Formula & Symmetry & System & Theory & Remark & Result \\
\hline
Cd2SSe & P-1 & Br substituting for S (site 1 of 2), 1 in 9 & r2SCAN & doubtful & substitutional energy -0.36 eV \\
PbBi2Po4 & R-3m & - & HSE06 & - & calculated energy gap 0.27 eV \\
hexagonal Ti4InSiC2 & P-6m2 & (11-20) facet, t_film = 7.7 Å & HSE06 & - & vacuum work function 3.30 eV \\
tetragonal BeGeN2 & I-42d & (110) facet, t_film = 4.4 Å & r2SCAN+SOC & - & electron affinity 4.38 eV \\
trigonal Ag5Cu4 & P31m & - & optB88-vdW & - & density of electronic states g(E) within roughly 0.4 eV on either side of the Fermi level 0.252 states/eV per atom \\
tetragonal CrFePt6 & P4/mmm & substitutional manganese on the iron site (Mn_{Fe}), 1 in every 4 substituted & r2SCAN & - & a 3.901 angstrom; length of lattice vector c 7.790 angstrom; mean distance between the dopant and its 12 nearest neighbours 2.766 angstrom; per-atom volume change ΔV/V_0 0.159 % \\
Ca5MgTe4S2 & C2/m & - & PBEsol & - & V/N 27.6 Å³ per atom \\
tetragonal Rh3Si & I4/mcm & - & r2SCAN+SOC & - & density of electronic states g(E) within roughly 0.4 eV on either side of the Fermi level 0.801 states/eV per atom \\
cubic Sc6Ga2O & Fm-3m & - & r2SCAN & - & formation energy per atom -1.06 eV per atom \\
tetragonal Ta5Ru3 & P4/mmm & (110) facet, t_film = 4.5 Å & PBEsol & doubtful & density of electronic states g(E) within roughly 0.2 eV on either side of the Fermi level 1.214 states/eV per atom \\
BaGa2Si2 & Cmcm & neutral O interstitial, 30-atom cell, from the pure elements & vdW-DF-cx & doubtful: it includes the strain energy of another functional's geometry & energy of formation -3.53 eV \\
triclinic Ag3Zn4Al4 & P-1 & neutral silver monovacancy (V_{Ag}) (next to 2 Ag, 5 Al and 5 Zn), 33 atoms per supercell & BEEF-vdW & - & density of electronic states g(E) within roughly 0.4 eV on either side of the Fermi level 0.318 states/eV per atom \\
monoclinic KEuSiS4 & P21/m & substitutional aluminum on the silicon site (Al_{Si}), 1 in every 4 substituted & PET-OMat-S (machine-learned potential) & - & substitutional energy -0.10 eV \\
hexagonal ScURe4 & P63mc & - & MACE-MPA-0 (machine-learned potential) & - & V/N 17.9 Å³ per atom \\
triclinic TiPtNi3Al5 & P1 & neutral nickel monovacancy (V_{Ni}) (next to 8 Al and 4 Ni), 30-atom cell, chemical potentials of the pure elements & r2SCAN & - & energy of formation 1.28 eV \\
orthorhombic cobalt tellurite & Pnma & (100) facet, t_film = 12.0 Å & HISS & not the ground state; doubtful: it includes the strain energy of another functional's geometry & surface energy γ 0.51 J m-2 \\
rhombohedral SnAsTe3 & R3m & two-dimensional crystal, 3-layer & HSE06 & - & calculated energy gap 0.00 eV \\
monoclinic GeSi3C3Sn & C2 & - & mBEEF & - & calculated maximum gap around the Fermi energy 0.532 eV; calculated electronic gap between occupied and empty levels 0.532 eV \\
rhombohedral Y5C & R-3m & neutral carbon monovacancy (V_{C}), 24-atom supercell, Y-rich conditions & r2SCAN+D3(BJ)+SOC & doubtful: it includes the strain energy of another functional's geometry & energy of formation 0.49 eV \\
tetragonal LaCuNiGe2 & P4/nmm & (100) facet, t_film = 8.4 Å & HSE06 & doubtful: it includes the strain energy of another functional's geometry & surface energy γ 1.38 J m-2 \\
rhombohedral TiTa2Ru4Al & R-3m & (11-20) facet, t_film = 8.7 Å & WC & - & density of electronic states g(E) within roughly 0.2 eV on either side of the Fermi level 0.588 states/eV per atom \\
monoclinic Ag2AlTe3 & Cc & neutral silver-on-aluminum antisite (Ag_{Al}), 36-atom cell, chemical potentials of the pure elements & r2SCAN & doubtful: it includes the strain energy of another functional's geometry & energy of formation 1.98 eV \\
trigonal TiMo2Se2Te4 & P3m1 & neutral tellurium monovacancy (V_{Te}) (site 1 of 4), 36 atoms per supercell & r2SCAN+rVV10 & - & mean outward displacement of first-shell atoms from the defect site -0.078 angstrom; maximum displacement of a host atom from its unrelaxed position 0.103 angstrom \\
tetragonal Cd3Zn2Te5 & I-4m2 & neutral cadmium monovacancy (V_{Cd}) (site 1 of 2), 30-atom cell, chemical potentials of the pure elements & PET-OMat-S (machine-learned potential) & - & energy of formation 2.26 eV \\